Computed values

According to SOGGA, YMnFeSi2 [F222, no. 22] (under 12 GPa) has a magnetic moment of 0.5 μB per atom.
At the DFT (r2SCAN) level, MnAl2Ge [Cmcm, no. 63] ((010) biaxial strain, ε = -1.5%) shows a magnetic moment of 0.2 μB per atom.
At the rev-vdW-DF2+SOC level, Ni5FeCo4 [P4/mmm, no. 123] shows a magnetic moment of 1.3 μB per atom.
At the hybrid DFT (HSE06) level, Fe3CoNi8 [Cmmm] (+1.5% biaxial strain in the (001) plane) shows a magnetic moment of 1.5 μB per atom.
According to DFT (r2SCAN), RuAgF6 [P-31c, no. 163] (under 20 GPa) has a magnetic moment of 0.4 μB per atom.
According to r2SCAN+SOC, MnP2 [P6/mmm, no. 191] (remark: not the ground state) has a magnetic moment of 0.0 μB per atom.
According to DFT (PBEsol), CrAsSiO [Pmma, no. 51] has a magnetic moment of 0.6 μB per atom.
At the DFT (LDA) level, Co4Pt5Cu [P4/mmm, no. 123] shows a magnetic moment of 0.9 μB per atom.
At the LAK level, AuCuFe2O4 [P-6m2, no. 187] ((0001) biaxial strain, ε = +1.2%) shows a magnetic moment of 1.2 μB per atom.
At the hybrid DFT (HSE06) level, a sheet of GdI3 shows a magnetic moment of 1.8 μB per atom.
At the DFT (PBEsol) level, half-Heusler ErNiSb [F-43m, no. 216] ((110) biaxial strain, ε = +2%) shows a magnetic moment of 0.9 μB per atom.
According to DFT (LDA), MnI3 [P63/mcm] (spins 90° spiral) has a magnetic moment of 0.0 μB per atom.